{"formula": "GaAs", "sg": "F-43m", "case": "nickel on the gallium sublattice at the Ga-core 30° Shockley partial dislocation, Burgers vector 1/6⟨112⟩, line along ⟨110⟩, glide plane (111), core structure: glide set, with its core atoms paired along the line, one defect per 16.0 Å of line", "xc": "DFT-r2SCAN", "nearest-neighbor distance of Ni at the dislocation core, charge state 0 [angstrom]": 2.28, "Löwdin charge on Ni at the dislocation core in charge state 0 [e]": 0.68, "m_Hirshfeld(Ni) at the dislocation core, q = 0 [Bohr magnetons]": 0.78, "distance of the lowest-energy site from the dislocation core centre, charge state 0 [angstrom]": 0.7, "excess Voronoi volume, in the undecorated dislocation core, of the lowest-energy site for defect charge 0 [%]": -0.4}
{"formula": "excess Ni atom in non-crystalline Hf2Si2O5N2", "case": "charge -1 e, most stable site in each amorphous cell, cell-averaged", "xc": "DFT-r2SCAN", "remark": "this method missed its lab check; a learned potential made the glass", "NN distance around Ni [angstrom]": 1.96}